the (-301) twin boundary in monoclinic HfO2 was studied in r2SCAN (remark: not checked against measurements; a lower structure may exist), where its work of separation from the relaxed surface energies of the pristine crystal equals 3.13 J m-2.
Within r2SCAN, an In atom (neighbours O at 2.05, 2.07, 2.21 and 2.25 Å; H at 1.84 Å; nearest metal In at 3.08 Å; 1.84 Å from the defect) at an O vacancy holding one H (charge +1; as H on metal; the missing O was bonded to 2 In and 1 Zn; nearest metals In at 2.0 Å, In at 2.2 Å, Zn at 2.6 Å, Ga at 3.4 Å and Ga at 3.6 Å) in amorphous InGaZnO4 (a-InGaZnO4) (remark: such values missed their lab check, which had only other elements; a learned potential made the glass; includes a lasting rearrangement of the glass) is found to have a QCC C_Q for In-115 of -230 MHz and a quadrupolar asymmetry parameter η_Q of 0.74.
Within r2SCAN+rVV10, the etch step (*O)2SiF2 + COF2(g) → (*O)SiF3 + *OCOF (COF2 breaking the Si-O back bond; once the site has reacted with 1 HF) on hydroxylated α-cristobalite SiO2(101) (4.9 OH/nm², single silanols) (computational cell spanning 1.63 nm² in the surface plane) is found to have a Si-F distance at the transition state (a bond that the reaction forms) of 1.83 Å, a O-C distance at the transition state (a bond that the reaction forms) of 1.72 Å, a scissile F–C bond length in the transition structure of 1.67 Å, a scissile Si–O bond length in the transition structure of 1.76 Å and a TS imag. freq. (lower limit) of 282 1/cm.
the CH3CH2OH + F → CH3CH2O + HF reaction with all species adsorbed on Ru(0001) was studied in harmonic transition-state theory on RPBE//rev-vdW-DF2 (remark: a lower minimum lies just before the saddle), where its base-10 logarithm of the per-site forward rate constant in s⁻¹ at 200 °C and unit coverages equals 11.6, its base-10 logarithm of the per-site forward rate constant in s⁻¹ at 300 °C and unit coverages equals 11.9 and its base-10 logarithm of the per-site forward rate constant in s⁻¹ at 400 °C and unit coverages equals 12.0.